HSE06 hybrid DFT predicts that Mg3ZnS2SeTe in Pm, monoclinic (remark: doubtful: it includes the strain energy of another functional's geometry) has an energy of mixing from Zn4S2SeTe and Mg4S2SeTe in the Pm structure of -20.10 meV/atom.
SevenNet-l3i5 (machine-learned potential) gives CaPd7 in Fm-3m, cubic a bulk modulus of 141 GPa.
HISS+SOC predicts that InAlSb2 in P-4m2, tetragonal has a theoretical smallest direct gap of 1.349 eV.
DFT (PBEsol) gives WC-type ZrTe (+2.4% (10-10) biaxial strain) (remark: without LO-TO splitting) a highest zone-center phonon frequency of 198 cm-1.
r2SCAN meta-GGA predicts that RuRhGaGe in F-43m, cubic has a formation energy of -0.43 eV/atom.
PBEsol+D3(BJ) predicts that RbLiCl2 in P4/nmm (+2.4% uniaxial strain along [001], other dimensions held) has a theoretical smallest direct gap of 4.948 eV.
DFT (PBEsol) predicts that Ti6AgGa in P-6m2 (remark: doubtful) has a phonon-limited resistivity at 300 K of 165.4 μΩ cm.
HSE06 hybrid DFT predicts that KIrS2 in R3m, rhombohedral (-1.5% [0001] uniaxial strain) has a mean transverse strain of 0.255 %.
DFT (PBEsol) predicts that Hg2SiS4 in I-42m has a static dielectric constant of 16.1.
RPA@r²SCAN gives SrLaPt2P2 in P-3m1, trigonal a formation energy of -1.27 eV/atom.
PET-OMAD-S+D3(BJ) (machine-learned potential) gives NaLiSe in F-43m, cubic a bulk modulus of 35 GPa.
SevenNet-0 (machine-learned potential) predicts that Mg2YCu2 in I4/mmm, tetragonal has a shear modulus (Hill average) of 8.42 GPa, a Young's modulus (Hill average) of 24.06 GPa, an elastic constant C11 of 61.07 GPa, an elastic constant C12 of 59.87 GPa, an elastic constant C13 of 46.23 GPa and an elastic constant C33 of 76.13 GPa.